Q: What does r2SCAN+rVV10 give for the band of the bend of OH bonded to Si (the higher in wavenumber of 2 such; one mode per cell) at the reacting site before the step O-H* + SiMe3Cl → O-SiMe3* + HCl on amorphous SiO2 slab bearing 4.1 OH per square nanometer of surface (A_cell = 1.5 nm²) (remark: not checked against measurements; one small patch, and a learned potential made the glass)?
A: The infrared band strength per cell for out-of-plane polarisation is 8.9 km/mol.